MS2 predicts that hexagonal NaBeBi (space group P63/mmc, no. 194) has an orientationally averaged effective hole mass (harmonic average) of 0.198 m_e. PBEsol gives monoclinic Ca5As5P3 (space group Cm, no. 8) an orientationally averaged effective hole mass (harmonic average) of 0.506 m_e, a shear modulus (VRH average) of 34.71 GPa, an isotropic Young's modulus in the Voigt–Reuss–Hill (VRH) scheme of 84.73 GPa, a highest zone-center phonon frequency of the computed cell of 451.3 1/cm, a ΔH_mix relative to Ca5P8 (C2/m) and Ca5As8 (C2/m) of -15.78 meV per atom and a ν_H of 0.221.